Relaxed structures from a DFT study of an As vacancy near the interface of Al2O3 on In-terminated InAs(001)

They can include metastable forms and reference structures, such as a clean host or a free molecule. Learned potentials proposed many of the starting structures, and made any amorphous part.

A periodic cell (Al62As39H2In48O104, charge -1), relaxed in r2SCAN:
255
Lattice="12.2171 0 0 0 12.2171 0 -0.1269 -0.2775 28.9809" pbc="T T T"
In 3.282 5.475 0.03
In 2.683 0.189 0.34
In 6.322 8.77 0.516
In 11.953 9.04 0.525
In 6.152 3.017 0.631
In 8.976 6.171 0.603
In 9.263 11.825 0.658
As 1.39 4.205 1.461
As 4.472 7.329 1.667
As 1.466 10.587 1.811
As 10.764 1.326 1.929
As 4.408 1.498 1.886
As 7.434 10.605 2.028
As 7.582 4.58 2.131
As 10.646 7.459 2.139
In 3.026 8.974 3.234
In 0.081 5.809 3.281
In 9.194 2.939 3.401
In 2.864 3.024 3.37
In 5.956 6.052 3.513
In 9.082 9.091 3.512
In 0.032 12.043 3.515
In 5.929 12.176 3.469
As 1.509 7.459 4.818
As 7.613 1.418 4.907
As 10.735 4.421 4.933
As 4.477 10.502 4.884
As 1.478 1.439 4.988
As 4.463 4.448 4.954
As 7.569 7.533 5.001
As 10.643 10.588 5.062
In 6.089 2.938 6.448
In 3.001 12.063 6.433
In 3.002 6.032 6.46
In 9.152 5.956 6.453
In 12.172 8.902 6.473
In 6.073 9.09 6.481
In 9.123 -0.008 6.588
In 12.129 2.888 6.564
As 4.612 1.321 7.929
As 1.55 4.416 7.949
As 1.427 10.571 7.932
As 7.604 4.463 7.997
As 4.531 7.563 7.966
As 7.622 10.563 8.028
As 10.72 7.321 8.098
As 10.504 1.619 8.22
In 3.073 2.841 9.431
In 12.088 12.109 9.448
In 6.022 5.983 9.469
In 9.147 8.952 9.501
In 3.059 9.157 9.457
In 6.107 12.095 9.575
In 0.069 5.731 9.697
In 9.028 3.313 9.99
As 1.41 1.431 10.949
As 1.62 7.503 10.861
As 4.567 4.353 11.002
As 7.582 7.441 11.009
As 10.643 10.535 10.995
As 7.58 1.412 11.125
As 4.504 10.643 11.086
In 0.022 3.575 11.803
In 9.017 5.54 12.27
In 0.026 8.916 12.346
In 3.047 5.965 12.442
In 6.081 9.027 12.542
In 9.223 -0.071 12.586
In 2.866 -0.045 12.596
In 5.998 2.843 12.691
As 10.768 7.187 13.624
As 1.464 4.414 13.911
As 4.456 7.515 13.957
As 1.371 10.494 13.988
As 7.601 10.619 13.979
As 10.858 1.391 14.08
As 4.423 1.323 14.234
As 7.481 4.431 14.221
In 9.307 8.922 14.98
In 8.853 2.458 15.339
In 3.169 3.247 15.501
In -0.008 5.897 15.459
In 5.771 5.949 15.638
H 8.209 7.659 15.591
In 2.927 9.11 15.554
In 11.92 11.667 15.671
In 5.901 11.83 15.694
O 7.215 1.268 15.98
O 10.986 9.794 16.15
O 4.748 10.049 16.135
O 3.984 4.988 16.471
O 10.993 5.009 16.772
O 1.377 6.729 16.927
O 6.419 7.504 16.946
O 1.141 0.05 17.201
O 3.803 7.669 17.188
Al 5.195 8.724 17.221
O 2.36 2.609 17.326
O 8.901 2.614 17.407
O 8.532 9.667 17.391
Al 3.005 6.088 17.522
O 9.776 7.578 17.483
O 1.733 9.602 17.467
Al 8.008 7.946 17.589
Al 7.249 1.34 17.747
O 8.166 5.287 17.735
Al 9.842 5.835 17.699
O 11.435 1.778 17.812
Al 10.555 9.194 17.761
O 5.992 0.067 17.919
Al 0.903 1.664 17.906
Al 1.229 8.065 18.099
Al 1.833 11.128 18.356
O 8.625 0.441 18.468
Al 8.187 3.752 18.536
O 5.781 9.626 18.579
Al 8.69 10.943 18.569
Al 9.954 1.733 18.712
O 6.692 2.772 18.712
O 10.464 10.706 18.756
Al 2.908 3.15 18.942
O 2.588 4.896 18.926
O 11.887 8.46 18.851
O 3.415 11.427 18.891
Al 5.096 11.215 18.965
O 2.318 7.39 19.32
O 7.608 7.645 19.343
O 5.518 5.116 19.411
O 9.968 5.843 19.461
O 1.57 2.137 19.579
O 9.17 3.028 19.848
Al 6.341 6.502 19.91
O 0.786 11.538 19.87
Al 5.782 3.53 20.035
O 8.036 10.224 19.986
O 4.204 2.649 20.074
Al 11.196 11.519 20.131
Al 6.57 9.165 20.199
O 10.597 0.937 20.316
O 0.18 6.193 20.324
O 5.241 7.841 20.305
Al 1.903 5.735 20.389
O 11.511 3.406 20.497
Al 11.086 5.053 20.544
Al 3.521 7.93 20.496
Al 11.606 7.852 20.523
O 5.533 10.78 20.75
Al 9.004 6.636 20.775
O 9.869 8.164 20.946
Al 0.814 2.814 21.016
O 2.968 9.434 21.22
O 7.418 6.082 21.265
Al 1.525 -0.037 21.4
Al 10.069 2.401 21.358
Al 8.926 9.732 21.449
O 1.694 4.252 21.547
O 3.091 6.519 21.464
O 10.601 10.544 21.507
O 3.282 0.096 21.602
Al 4.21 1.655 21.628
O 6.671 3.582 21.572
O 5.908 1.087 21.656
O 10.056 5.545 21.865
O 0.282 8.308 21.921
O 7.337 8.806 21.937
Al 4.076 10.663 21.912
O 0.815 1.424 22.096
Al 6.593 11.743 22.241
O 8.747 1.677 22.343
O 8.27 11.159 22.375
Al 1.643 9.35 22.476
O 0.84 10.957 22.456
Al 7.054 2.182 22.606
Al 7.064 5.15 22.725
O 3.806 2.708 22.925
O 10.948 2.991 22.94
Al 4.015 6.422 22.938
O 5.256 5.174 22.991
O 4.817 7.927 23.145
Al 11.414 10.784 23.079
O 5.351 10.942 23.163
Al 1.483 4.602 23.329
O 0.11 5.638 23.378
Al 6.524 8.16 23.39
Al 8.97 0.213 23.457
O 10.841 0.23 23.498
O 8.439 4.339 23.526
Al 12.053 1.72 23.64
Al 10.41 4.98 23.57
O 3.01 10.406 23.587
O 7.142 0.588 23.792
Al 0.002 7.452 23.775
O 1.778 8.24 23.805
Al 4.766 3.739 23.911
O 2.827 5.589 24.024
O 7.209 6.622 23.985
O 6.316 2.858 24.179
O 11.485 9.386 24.154
O 1.058 3.167 24.262
O 10.458 6.751 24.282
Al 4.256 11.319 24.442
O 6.567 9.096 24.969
Al 2.659 9.184 25.039
O 8.93 11.365 24.968
O 4.472 0.695 25.054
Al 8.332 3.641 25.136
O 0.621 0.922 25.228
Al 6.477 1.296 25.333
O 10.057 4.173 25.345
O 4.489 4.529 25.544
Al 7.486 10.484 25.54
Al 3.399 5.965 25.71
O 0.385 7.545 25.667
Al 7.303 6.409 25.776
O 3.559 7.767 25.755
O 4.21 10.166 25.781
O 8.168 2.02 25.902
Al 1.301 2.485 25.865
Al 11.981 9.288 25.88
Al 10.435 6.905 26.011
O 1.433 10.167 25.98
O 7.244 4.632 26.172
Al 5.192 8.454 26.176
O 6.441 11.75 26.225
O 11.386 10.937 26.409
Al 0.683 11.797 26.402
O 5.822 6.878 26.547
O 8.736 7.109 26.494
Al 4.086 1.4 26.629
Al 9.704 11.186 26.567
O 5.629 2.253 26.707
O 2.755 2.401 26.727
Al 5.649 4.048 26.774
Al 10.896 4.054 26.873
O 10.721 8.45 26.9
O 8.421 9.975 26.936
O 0.175 3.145 27.02
O 11.411 5.735 27.045
O 2.295 5.672 27.058
Al 5.104 10.992 27.119
Al 0.76 6.627 27.151
Al 8.716 1.801 27.615
O 4.035 -0.016 27.749
O 9.502 0.226 27.725
O 5.504 9.411 27.732
Al 9.107 8.577 27.753
O 10.056 2.908 27.938
O 0.963 0.363 27.99
H 9.203 5.092 28.122
O 5.01 4.273 28.405
O 0.956 7.611 28.529
O 7.527 1.624 28.843
In 11.946 2.055 28.815
O 8.031 7.753 28.938
O 10.037 9.751 28.954

A periodic cell (Al62As39H2In48O104, charge -1), relaxed in r2SCAN:
255
Lattice="12.2171 0 0 0 12.2171 0 -0.1269 -0.2775 28.9809" pbc="T T T"
In 3.305 5.448 0.037
In 2.701 0.173 0.336
In 6.333 8.754 0.523
In 11.968 9.016 0.538
In 6.175 3.001 0.641
In 8.97 6.128 0.564
In 9.279 11.798 0.655
As 1.418 4.18 1.472
As 4.477 7.314 1.665
As 1.477 10.574 1.802
As 10.762 1.317 1.919
As 4.424 1.476 1.873
As 7.444 10.583 2.026
As 7.588 4.574 2.136
As 10.648 7.398 2.098
In 3.022 8.957 3.235
In 0.083 5.78 3.284
In 9.193 2.924 3.404
In 2.908 3.004 3.38
In 5.95 6.036 3.521
In 9.076 9.011 3.475
In 0.036 12.037 3.496
In 5.921 12.148 3.466
As 1.512 7.434 4.81
As 7.59 1.407 4.89
As 10.718 4.417 4.937
As 4.468 10.481 4.889
As 1.493 1.427 4.964
As 4.49 4.429 4.984
As 7.552 7.509 5.018
As 10.648 10.518 4.972
In 12.157 8.885 6.444
In 2.998 12.059 6.434
In 6.138 2.941 6.503
In 12.163 2.897 6.529
In 9.13 5.938 6.489
In 2.991 6.006 6.468
In 6.034 9.052 6.505
In 9.087 12.082 6.456
As 4.56 1.367 7.934
As 1.449 10.512 7.907
As 10.557 1.412 8.002
As 1.461 4.496 7.971
As 4.535 7.494 8.014
As 7.56 10.578 8.018
As 7.708 4.383 8.114
As 10.681 7.371 8.085
In 2.984 2.9 9.407
In 12.129 12.059 9.411
In 6.037 5.891 9.52
In 9.105 8.992 9.488
In 3.031 9.106 9.481
In 6.024 12.107 9.562
In 12.158 5.799 9.771
In 9.266 2.913 9.857
As 1.273 1.551 10.897
As 1.496 7.58 10.924
As 4.434 4.416 11.039
As 7.494 7.513 11
As 10.559 10.606 10.986
As 7.465 1.452 11.108
As 4.395 10.698 11.074
In 11.663 3.504 11.536
In 12.156 9.059 12.397
In 2.779 0.093 12.5
In 2.819 5.955 12.505
In 5.917 9.034 12.52
In 9.105 -0.008 12.559
In 5.898 2.919 12.665
In 8.452 6.511 13.254
As 1.186 4.286 13.787
As 7.426 10.703 13.937
As 10.74 1.469 14.045
As 4.275 7.535 14
As 10.797 7.498 14.008
As 1.233 10.761 13.961
As 4.339 1.372 14.209
H 7.616 7.701 14.301
As 7.268 4.44 14.366
In 9.305 9.379 15.114
In 8.766 2.508 15.338
In 2.984 3.247 15.435
In 2.853 9.365 15.373
In 0.078 5.864 15.517
In 5.817 11.909 15.702
In 5.599 6.041 15.769
In 11.864 11.948 15.77
O 7.176 1.302 16.034
O 4.661 10.08 16.179
O 11.048 10.034 16.269
O 3.903 4.841 16.47
O 6.68 7.79 16.602
O 11.008 5.189 16.89
O 1.531 6.692 16.929
Al 5.251 8.711 17.137
O 1.233 0.018 17.221
O 8.405 9.888 17.248
O 2.332 2.584 17.34
O 4.245 7.303 17.349
O 8.982 2.65 17.402
O 9.663 7.765 17.436
O 1.845 9.537 17.45
Al 3.092 5.982 17.598
Al 9.78 5.992 17.727
Al 7.945 8.222 17.704
Al 7.23 1.329 17.789
O 11.47 1.624 17.768
O 8.165 5.322 17.819
Al 10.721 9.23 17.789
O 5.991 0.05 17.954
Al 0.951 1.603 17.962
Al 1.323 8.007 18.084
Al 1.879 11.071 18.358
O 8.64 0.482 18.502
Al 8.234 3.758 18.531
O 5.777 9.568 18.568
Al 8.702 10.989 18.568
Al 9.992 1.746 18.7
O 6.742 2.779 18.731
O 11.959 8.405 18.822
O 10.449 10.66 18.824
Al 2.94 3.095 18.94
O 3.433 11.393 18.941
O 2.618 4.832 18.984
Al 5.108 11.163 18.967
O 2.401 7.353 19.303
O 7.531 7.689 19.328
O 5.518 5.112 19.442
O 10.033 5.991 19.476
O 1.615 2.078 19.62
O 9.237 3.068 19.847
Al 6.352 6.493 19.936
O 8.056 10.178 19.944
O 0.8 11.502 19.863
Al 5.808 3.524 20.043
O 4.246 2.612 20.064
Al 6.559 9.152 20.23
Al 11.216 11.514 20.162
O 10.629 0.94 20.307
O 0.235 6.157 20.312
O 11.578 3.386 20.439
Al 1.946 5.685 20.428
O 5.268 7.825 20.403
Al 11.121 5.026 20.466
Al 11.63 7.797 20.512
Al 3.55 7.905 20.511
O 5.554 10.748 20.749
Al 9.079 6.607 20.879
Al 0.85 2.794 21.046
O 9.895 8.162 20.974
O 2.985 9.413 21.218
O 7.469 6.074 21.263
Al 1.556 -0.059 21.39
Al 10.109 2.399 21.356
Al 8.944 9.73 21.44
O 3.104 6.509 21.493
O 10.616 10.544 21.528
O 3.311 0.076 21.605
O 5.942 1.075 21.647
Al 4.241 1.632 21.624
O 6.707 3.575 21.571
O 1.729 4.224 21.586
O 10.13 5.481 21.847
O 0.306 8.282 21.898
Al 4.092 10.639 21.919
O 7.367 8.806 21.951
O 0.844 1.391 22.106
Al 6.611 11.738 22.248
O 8.786 1.677 22.341
O 8.289 11.173 22.331
O 0.859 10.937 22.446
Al 1.656 9.327 22.466
Al 7.087 2.171 22.602
Al 7.09 5.132 22.726
O 3.841 2.692 22.914
O 11.013 2.979 22.908
O 5.282 5.16 22.988
Al 4.039 6.411 22.961
Al 11.44 10.771 23.094
O 4.835 7.915 23.194
O 5.374 10.927 23.162
Al 8.996 0.199 23.447
Al 1.52 4.584 23.363
O 0.146 5.617 23.402
Al 6.548 8.147 23.398
O 10.867 0.22 23.505
O 8.476 4.326 23.516
Al 12.092 1.697 23.649
Al 10.471 4.946 23.571
O 3.03 10.391 23.582
O 7.172 0.575 23.783
Al 0.028 7.433 23.784
O 1.795 8.224 23.798
Al 4.794 3.721 23.91
O 2.861 5.576 24.048
O 7.242 6.605 23.968
O 11.513 9.363 24.149
O 6.349 2.843 24.17
O 1.088 3.142 24.276
O 10.475 6.725 24.266
Al 4.275 11.305 24.442
O 8.951 11.331 24.948
O 4.494 0.683 25.044
O 6.592 9.073 24.972
Al 2.673 9.169 25.037
Al 8.366 3.621 25.126
O 0.646 0.902 25.232
Al 6.505 1.278 25.33
O 10.101 4.131 25.326
O 4.514 4.492 25.544
Al 7.506 10.461 25.539
Al 3.454 5.953 25.736
O 0.402 7.527 25.663
Al 7.314 6.384 25.759
O 3.556 7.761 25.771
O 4.231 10.149 25.774
O 8.198 1.999 25.89
Al 1.329 2.461 25.883
Al 11.999 9.267 25.883
Al 10.445 6.888 26
O 1.45 10.151 25.977
O 7.269 4.609 26.156
Al 5.199 8.434 26.163
O 6.461 11.729 26.213
O 11.403 10.919 26.399
Al 0.701 11.777 26.408
O 5.801 6.832 26.489
O 8.743 7.089 26.476
Al 4.116 1.375 26.629
Al 9.721 11.166 26.558
O 5.659 2.227 26.698
O 2.785 2.374 26.738
Al 5.678 4.018 26.772
Al 10.923 4.032 26.869
O 10.726 8.434 26.88
O 8.439 9.959 26.934
O 0.207 3.135 27.029
O 11.424 5.719 27.033
O 2.323 5.653 27.063
Al 0.782 6.605 27.145
Al 5.13 10.965 27.116
Al 8.741 1.783 27.611
O 4.061 -0.043 27.743
O 9.512 0.202 27.717
O 5.53 9.379 27.717
Al 9.121 8.558 27.751
O 10.083 2.888 27.928
O 0.98 0.349 27.988
H 9.173 5.056 28.072
O 5.037 4.253 28.398
O 0.965 7.607 28.51
O 7.545 1.619 28.831
In 11.976 2.05 28.831
O 8.031 7.724 28.916
O 10.051 9.722 28.95

A periodic cell (Al62As39H2In48O104, net moment 1 μB), relaxed in r2SCAN:
255
Lattice="12.2171 0 0 0 12.2171 0 -0.1269 -0.2775 28.9809" pbc="T T T"
In 3.303 5.447 0.027
In 2.707 0.186 0.332
In 6.325 8.762 0.523
In 11.957 9.023 0.519
In 6.179 3.01 0.63
In 8.961 6.154 0.592
In 9.262 11.819 0.642
As 1.411 4.193 1.473
As 4.449 7.334 1.647
As 1.464 10.588 1.787
As 10.741 1.347 1.907
As 4.424 1.499 1.873
As 7.423 10.615 2.013
As 7.555 4.598 2.147
As 10.634 7.442 2.122
In 3.008 8.98 3.221
In 0.072 5.8 3.265
In 2.905 3.026 3.374
In 9.176 2.954 3.393
In 5.896 6.061 3.507
In 9.056 9.071 3.474
In 0.03 12.074 3.46
In 5.914 12.174 3.468
As 1.501 7.455 4.799
As 1.503 1.427 4.95
As 7.574 1.446 4.897
As 10.708 4.44 4.925
As 4.446 10.512 4.885
As 4.458 4.458 5.007
As 7.486 7.568 4.974
As 10.617 10.616 4.961
In 9.054 5.978 6.386
In 12.16 8.976 6.357
In 9.07 -0.052 6.496
In 12.155 2.884 6.48
In 6.124 2.972 6.512
In 2.952 6.036 6.489
In 5.996 9.094 6.509
In 2.998 12.078 6.452
As 10.56 7.525 7.899
As 1.442 10.519 7.912
As 4.528 1.419 7.958
As 1.412 4.477 7.972
As 4.513 7.51 8.021
As 7.52 10.643 8.012
As 10.585 1.479 8.052
As 7.727 4.433 8.084
In 2.955 2.941 9.448
In 12.118 12.052 9.41
In 11.822 5.765 9.451
In 6.043 5.909 9.491
In 2.945 9.039 9.503
In 9.05 9.046 9.459
In 6.072 0.011 9.58
In 9.616 3.305 9.824
As 1.286 7.412 10.828
As 1.342 1.451 10.93
As 7.658 1.672 10.996
As 4.457 4.426 11.034
As 7.509 7.508 10.979
As 10.55 10.594 10.976
As 4.439 10.666 11.022
In 11.725 2.889 12.262
In 2.795 5.964 12.418
In 12.122 9.008 12.38
In 2.86 0.001 12.503
In 9.011 -0.033 12.459
In 5.919 9.004 12.502
In 5.957 2.912 12.624
In 8.449 6.53 13.249
As 1.252 4.321 13.849
As 1.24 10.716 13.933
As 7.398 10.704 13.917
As 4.237 7.524 13.957
As 10.767 7.511 14.045
As 10.594 1.288 14.155
As 4.378 1.369 14.179
H 7.558 7.72 14.246
As 7.243 4.473 14.351
In 9.29 9.418 15.135
In 8.712 2.579 15.368
In 2.853 9.339 15.381
In 3.043 3.223 15.462
In 0.059 5.882 15.54
In 5.815 11.914 15.709
In 5.569 6.06 15.764
In 11.942 11.878 15.812
O 7.17 1.316 16.05
O 4.663 10.075 16.161
O 11.063 10.006 16.282
O 3.906 4.841 16.488
O 6.69 7.797 16.581
O 10.974 5.172 16.871
O 1.527 6.683 16.932
Al 5.262 8.716 17.126
O 1.285 0.003 17.227
O 8.401 9.893 17.231
O 2.348 2.564 17.344
O 4.251 7.303 17.299
O 9.015 2.665 17.409
O 9.663 7.762 17.452
O 1.847 9.526 17.451
Al 3.096 5.988 17.626
O 11.484 1.565 17.747
Al 9.765 5.985 17.734
Al 7.942 8.225 17.704
Al 7.222 1.315 17.806
O 8.153 5.311 17.833
Al 10.736 9.208 17.807
O 5.99 0.037 17.954
Al 0.965 1.583 17.97
Al 1.33 7.996 18.091
Al 1.898 11.049 18.379
O 8.648 0.477 18.491
Al 8.242 3.748 18.55
O 5.792 9.558 18.561
Al 8.713 10.983 18.563
Al 10.009 1.734 18.694
O 6.748 2.77 18.736
O 11.975 8.395 18.837
O 10.457 10.649 18.821
Al 2.945 3.08 18.95
O 2.616 4.813 18.99
Al 5.123 11.148 18.98
O 3.449 11.368 18.956
O 2.447 7.328 19.269
O 7.532 7.68 19.321
O 5.511 5.104 19.441
O 10.041 5.974 19.476
O 1.617 2.064 19.622
O 9.241 3.046 19.853
Al 6.36 6.479 19.932
O 8.066 10.163 19.934
O 0.81 11.486 19.863
Al 5.808 3.518 20.046
O 4.252 2.598 20.066
Al 6.569 9.137 20.231
Al 11.225 11.5 20.164
O 10.643 0.928 20.299
O 0.25 6.154 20.309
O 11.588 3.378 20.406
Al 1.951 5.656 20.44
O 5.275 7.812 20.393
Al 11.137 5.018 20.466
Al 11.638 7.787 20.528
Al 3.559 7.892 20.514
O 5.566 10.729 20.752
Al 9.09 6.595 20.882
O 9.902 8.152 20.969
Al 0.842 2.778 21.051
O 2.986 9.397 21.216
O 7.478 6.063 21.258
Al 1.567 -0.076 21.396
Al 10.115 2.384 21.353
Al 8.95 9.722 21.438
O 3.1 6.501 21.492
O 10.623 10.531 21.527
O 3.322 0.06 21.607
O 5.951 1.065 21.64
Al 4.248 1.618 21.628
O 6.713 3.569 21.569
O 1.724 4.207 21.592
O 10.149 5.479 21.846
O 0.313 8.27 21.913
O 7.375 8.797 21.948
Al 4.1 10.62 21.922
O 0.857 1.373 22.106
O 8.793 1.671 22.343
O 8.295 11.168 22.324
Al 6.617 11.731 22.253
O 0.864 10.922 22.447
Al 1.666 9.316 22.478
Al 7.093 2.164 22.597
Al 7.094 5.129 22.726
O 3.852 2.682 22.915
O 11.039 2.962 22.88
O 5.285 5.156 22.981
Al 4.04 6.405 22.96
Al 11.445 10.761 23.097
O 4.838 7.912 23.176
O 5.378 10.92 23.164
Al 9.001 0.193 23.445
Al 1.516 4.574 23.368
O 0.145 5.611 23.412
Al 6.55 8.143 23.397
O 10.873 0.211 23.504
O 8.487 4.33 23.508
Al 12.103 1.683 23.647
Al 10.473 4.956 23.575
O 3.036 10.379 23.582
O 7.175 0.57 23.78
Al 0.031 7.43 23.793
O 1.799 8.216 23.813
Al 4.801 3.717 23.907
O 2.86 5.568 24.044
O 7.242 6.602 23.97
O 6.36 2.844 24.166
O 11.516 9.357 24.157
O 1.09 3.131 24.277
O 10.476 6.728 24.273
Al 4.277 11.303 24.441
O 8.954 11.327 24.943
O 4.498 0.681 25.045
O 6.592 9.07 24.971
Al 2.681 9.163 25.047
Al 8.37 3.618 25.116
O 0.657 0.891 25.232
Al 6.51 1.277 25.327
O 10.112 4.119 25.31
O 4.522 4.497 25.539
Al 7.507 10.46 25.536
Al 3.445 5.945 25.73
O 0.395 7.522 25.674
Al 7.327 6.385 25.764
O 3.571 7.75 25.77
O 4.231 10.148 25.776
O 8.201 1.997 25.883
Al 1.337 2.451 25.883
Al 12.003 9.267 25.89
Al 10.455 6.895 26.008
O 1.455 10.144 25.987
O 7.283 4.609 26.154
Al 5.211 8.428 26.171
O 6.465 11.729 26.212
O 11.406 10.918 26.402
Al 0.706 11.773 26.413
O 5.825 6.836 26.51
O 8.754 7.093 26.485
Al 4.123 1.379 26.628
Al 9.723 11.17 26.553
O 5.666 2.233 26.696
O 2.791 2.376 26.742
Al 5.687 4.026 26.768
Al 10.932 4.026 26.852
O 10.736 8.436 26.905
O 8.443 9.962 26.931
O 0.213 3.128 27.026
O 11.42 5.712 27.035
O 2.317 5.648 27.06
Al 5.131 10.967 27.114
Al 0.777 6.597 27.154
Al 8.742 1.791 27.602
O 4.067 -0.037 27.746
O 9.516 0.211 27.708
O 5.531 9.383 27.719
Al 9.118 8.565 27.755
O 10.081 2.898 27.917
O 0.98 0.353 27.991
H 9.178 5.056 28.121
O 5.037 4.258 28.394
O 0.958 7.581 28.534
O 7.556 1.626 28.835
In 11.966 2.05 28.821
O 8.026 7.74 28.926
O 10.039 9.738 28.958
